{"compound": "trigonal PtCoF₆", "space_group": "No. 163", "method": "DFT-r2SCAN", "remark": "doubtful", "hole effective mass mh* harmonically averaged over directions [mₑ]": 6.115}
{"compound": "monoclinic MoWTaS₆", "space_group": "No. 8", "method": "r2SCAN+D3(BJ)", "average volume per atom [Å^3/atom]": 18.2}
{"compound": "Sr2TiPtO6", "space_group": "I4/m", "method": "WC", "average volume per atom [Å^3/atom]": 12.0}
{"compound": "hexagonal W₃N", "space_group": "No. 182", "system": "pressurized to 6 GPa", "method": "DFT-r2SCAN", "DOS within ~0.2 eV of EF [states/eV per atom]": 0.476}
{"compound": "rhombohedral Al₂YLaO₆", "space_group": "No. 155", "method": "DFT-r2SCAN", "average volume per atom [Å^3/atom]": 10.5}
{"compound": "monoclinic SnBa₂Te₃", "space_group": "No. 15", "system": "(001) biaxial strain, ε = -0.75%", "method": "DFT-r2SCAN", "average volume per atom [Å^3/atom]": 40.7}
{"compound": "Ba2RuN2", "space_group": "I4/mmm", "method": "PET-OMat-S (machine-learned potential)", "ΔEf [eV per atom]": -0.43}
{"compound": "orthorhombic NbKO₃", "space_group": "No. 38", "system": "pressurized to 2.5 GPa", "method": "DFT-HSE06", "electron effective mass m* [mₑ]": 0.50}